DFT results

According to RPBE//rev-vdW-DF2, the reaction Ru(dmbd)(CO)3* → Ru(dmbd)(CO)2* + CO* on Ru(10-15) precovered with 11.8 H per nm² (1.69 nm² cell, dmbd: 2,3-dimethylbutadiene) (remark: an adsorbed state may be short-lived; it may split as it lands; the reactant is unbound in this method, so this means little) has a forward activation barrier from the adsorbed reactant of 0.06 eV.